Computed values

Formula & Case & Functional & Remark & Result \\
\hline
NH$_2$NH on the (0001) surface of ruthenium precovered with 9.8 oxygen atoms per nm² & 1.02 nm² cell & RPBE//rev-vdW-DF2 & the same calculation in rev-vdW-DF2 missed its lab check on clean surfaces & formation energy (reference species: NH$_3$(g), H$_2$(g)) 1.25 eV; adsorption energy difference from the bare surface (positive if weaker) 0.16 eV \\
SiH$_2$OH adsorbate on Mo(110) & - & RPBE//rev-vdW-DF2 & the same calculation in rev-vdW-DF2 missed its lab check; some starts fell apart, so it may be short-lived & energy of formation from H$_2$O(g), SiH$_4$(g) and H$_2$(g) -2.18 eV \\
low-density amorphous InGaZnO$_4$ (5.24 g/cm³) with one O atom replaced by N & at an O site originally bonded to Ga at 1.84 Å, Ga at 1.84 Å, Zn at 2.04 Å, Fermi level at the conduction band minimum, against ½N2 and ½O2 & r²SCAN & a learned potential made the glass; not checked against measurements, and a related check on crystals missed; a single hole may be bound too weakly; one site in one model & charged-state formation energy (q = 0) 4.32 eV \\